First-principles data

## Ir(acac)3–purge–SiH3N(CH3)2–purge sequence for thermal ALD of IrSi on the Si-terminated IrSi(011) substrate (lattice constants b < a < c), doses: 10 Pa for 2 s then 100 Pa for 10 s, with 5 s purges, acac: acetylacetonate
a mean-field microkinetic model on r2SCAN+rVV10//rev-vdW-DF2 (worse than guessing on published processes) results
remark: this model missed its lab check; growth from the precursor alone may be false; the model has no sink for the precursor's carbon, so any that stays limits growth; unlimited, CVD-like growth from an endless supply of gas, off the film's composition, with solid C favoured
net Ir growth per cycle (400 °C): 5.5 atoms/nm²
net Si growth per cycle (400 °C): 9.1 atoms/nm²

## iridium thermal ALD on Ir(111), precursor IrCl(CO)3, second reactant O2, third reactant NH3, doses: 10 Pa for 2 s then 100 Pa for 10 s then 100 Pa for 10 s, with 5 s purges
a mean-field microkinetic model on RPBE//rev-vdW-DF2 (worse than guessing on published processes) results
remark: this model missed its lab check; the model has no sink for the precursor's carbon, so any that stays limits growth; no growth of Ir; that may be false, as this functional puts deposition too far uphill
net Ir growth per cycle (100 °C): 0.00 atoms/nm²